TiWAl6 (C2/m) by r²SCAN => volume 15.1 Å³ per atom